First-principles data

We ran HSE06 on TaW₂Mo (No. 12) (remark: without LO-TO splitting) and found that its highest zone-center phonon is 252 cm⁻¹.
When SrMg₂N₂ (No. 164) (+1.5% uniaxial strain along [1-100]) is calculated with PBEsol, the calculated smallest direct gap is 1.782 eV.
We ran HLE17 on Te₄AsP₃Cl₄ (No. 156) and found that its calculated band gap is 1.36 eV.
When Cd₃Al₂O₆ (No. 139) (at 6 GPa) is calculated with PBEsol, the calculated band gap is 0.00 eV.